Calculated properties

When GdRh3C (Pm-3m) is calculated with r²SCAN, the formation energy is -0.5 eV per atom.